{"compound": "CuMgP₄O₁₂", "space_group": "C2/c", "method": "r2SCAN+U", "other spins edge below the valence band top [eV]": 0.26, "other spins edge above the conduction band bottom [eV]": 3.37}